{"compound": "monoclinic ZrO₂", "space_group": "P2₁/c", "system": "niobium–carbon complex (Nb_Zr–C_O), charge 0, spin 1/2, on the O site with 4 Zr at a mean 2.21 Å, about C1 symmetry, nucleus: O with 1 Nb at 2.03 Å and 2 Zr at 2.10 to 2.16 Å, 2.74 Å from the atom with the most spin", "method": "r²SCAN on HSE06 geometries", "remark": "this charge is never the stable one; in a test radical the isotropic part was over 25% off the all-electron value", "isotropic ¹⁷O hyperfine coupling a [MHz]": -7.20, "axial ¹⁷O hyperfine coupling b (A∥ = a + 2b) [MHz]": -3.04}
{"compound": "HfO₂", "space_group": "Pca2₁", "system": "tantalum–silicon complex (Ta_Hf–Si_Hf), charge -2, spin 1/2, about C1 symmetry, nucleus: O with 2 Hf at 2.01 to 2.21 Å and 1 Ta at 2.09 Å, 2.09 Å from the atom with the most spin", "method": "PBEsol on HSE06 geometries", "remark": "the electron may be partly the host's own", "isotropic ¹⁷O hyperfine coupling a [MHz]": 3.29, "axial ¹⁷O hyperfine coupling b (A∥ = a + 2b) [MHz]": -2.35, "net spin on the atom (in its Voronoi cell) [electrons]": 0.030}
{"compound": "α-Al2O3", "space_group": "R-3c", "system": "Ca on Al's site next to La on Al's site, charge 0, spin 1/2, about C1 symmetry, nucleus: O with 3 Al at 1.86 to 1.96 Å and 1 Ca at 2.47 Å, with the most spin", "method": "HSE06", "isotropic ¹⁷O hyperfine coupling a [MHz]": -61.7, "axial ¹⁷O hyperfine coupling b (A∥ = a + 2b) [MHz]": -78.7, "quadrupole coupling eQVzz/h of ¹⁷O [MHz]": -7.17, "field-gradient asymmetry η": 0.32, "net spin on the atom (in its Voronoi cell) [electrons]": 0.479, "net s spin on the atom (in its PAW sphere) [electrons]": 0.011}